At the r2SCAN level, Ti₄VN₅ (space group C2/m) shows a ρ_calc of 5.52 g/cm3, an energy relative to the most stable decomposition products of 12 meV per atom, a cohesive energy of 6.55 eV per atom and a density of states at the Fermi level of 0.35 per eV per atom. According to r²SCAN+rVV10, KSc₄Zr₆C₉F₂ (space group R-3m) has a ρ_calc of 5.16 g/cm3, an energy relative to the most stable decomposition products of 67 meV per atom, a cohesive energy of 6.93 eV per atom and a density of states at the Fermi level of 0.14 per eV per atom. According to r2SCAN, Ta2As (space group P4/nmm) has a ρ_calc of 13.60 g/cm3, an energy relative to the most stable decomposition products of 75 meV per atom, a cohesive energy of 6.67 eV per atom and a density of states at the Fermi level of 0.45 per eV per atom. According to HSEsol, LaCd₁₂Zn₃NTe₁₅ (space group R3m) has a ρ_calc of 5.89 g/cm3 and an energy relative to the most stable decomposition products of 64 meV per atom. At the r2SCAN level, BeZnGa₂As₂Te₂ (space group P2) shows a ρ_calc of 5.33 g/cm3, an energy relative to the most stable decomposition products of 38 meV per atom and a cohesive energy of 3.09 eV per atom. According to r2SCAN, LiTeOF₅ (space group C2/m) has a ρ_calc of 3.06 g/cm3, an energy relative to the most stable decomposition products of 32 meV per atom and a cohesive energy of 3.58 eV per atom. At the r2SCAN level, NaNbN₂ (space group R-3m) shows a ρ_calc of 5.02 g/cm3 and a cohesive energy of 5.26 eV per atom. According to r2SCAN, CaTi₃VSiN₃ (space group Cmcm) has a ρ_calc of 4.22 g/cm3, an energy relative to the most stable decomposition products of 82 meV per atom, a cohesive energy of 5.83 eV per atom and a density of states at the Fermi level of 0.35 per eV per atom. According to r²SCAN+rVV10, K₂PtP₂ (space group Cmcm) has a ρ_calc of 4.63 g/cm3, an energy relative to the most stable decomposition products of 251 meV per atom, a cohesive energy of 3.42 eV per atom and a density of states at the Fermi level of 0.57 per eV per atom. According to r²SCAN+rVV10, LiTaO₂ (space group P6₃/mmc) has a ρ_calc of 9.73 g/cm3, an energy relative to the most stable decomposition products of -43 meV per atom and a cohesive energy of 6.55 eV per atom. At the r²SCAN+U level, Ca₇Cu₁₇O₂₄ (space group Pmm2) shows a ρ_calc of 5.14 g/cm3 and an energy relative to the most stable decomposition products of 39 meV per atom. At the r2SCAN level, KNaPt4Al8 (space group P3m1) shows a ρ_calc of 5.86 g/cm3, a cohesive energy of 4.60 eV per atom and a density of states at the Fermi level of 0.351 per eV per atom. At the r2SCAN level, PbCd₂O₄ (space group Pbam) shows a ρ_calc of 8.78 g/cm3, an energy relative to the most stable decomposition products of -14 meV per atom and a cohesive energy of 3.51 eV per atom. At the r2SCAN level, MgMo3Se4 (space group P-1) shows a ρ_calc of 6.23 g/cm3, an energy relative to the most stable decomposition products of -2 meV per atom and a cohesive energy of 4.38 eV per atom. At the HSE06 level, AuGaTe2 (space group Pmc21) shows a ρ_calc of 7.19 g/cm3 and an energy relative to the most stable decomposition products of 31 meV per atom. At the r²SCAN+rVV10 level, HgWSe₂ (space group P6₃/mmc) shows a ρ_calc of 9.98 g/cm3 and a cohesive energy of 4.07 eV per atom.